formula	space group	system	theory	volume [Å³/atom]
Co₅Al₄Ge	P4/mmm	spins alternating (100) planes	GGA-PBEsol	11.3